Calculated properties

formula, symmetry, system, method, calculated minimum direct band gap [eV], experimental value
ordered Sn0.125Si0.875, Cmm2, "(010) facet, film thickness: 19.0 Å, termination: H", PBEsol, 0.285, -
ordered Hf0.5Ti0.5O2, P2_1, "(001) facet, slab thickness = 15.1 Å", PBE, 2.572, -
W2MoSi6, C222, -, HSE03, 0.876, -
wurtzite BeTe, -, -, PBEsol, 2.678, BeTe (F-43m): smallest direct gap = 4.2 eV
alpha-PbO2-type GeO2, -, -, SCAN, 2.473, "GeO2 (rutile, P42/mnm): band gap = 4.68 eV"
cubic CdS, F-43m, -, r2SCAN, 1.611, band gap = 2.4 eV (sphalerite)
Sn2HfSe6, C2/m, -, HSE06@PBE, 1.138, -
orthorhombic Ag2SO4, Fddd, "(010) facet, slab thickness = 8.5 Å", HSE06@PBE, 3.215, -